First-principles data

Zr2PdSi2 (Immm, #71), ε_[010] = +3%, uniaxial by r²SCAN → unit cell dimension a 3.768 angstrom, length of lattice vector b 5.569 angstrom, lattice parameter c 8.209 angstrom, crystallographic density Dx 6.652 g/cc, mean distance to the closest neighbouring atom 2.573 angstrom, shortest Pd–neighbor distance in the first coordination shell 2.460 angstrom
KVS2O8 (C2/m, #12) by r²SCAN → unit cell dimension a 8.201 angstrom, length of lattice vector b 5.159 angstrom, lattice parameter c 7.809 angstrom, crystallographic density Dx 2.844 g/cc, mean distance to the closest neighbouring atom 1.625 angstrom, β (conventional cell) 94.28 deg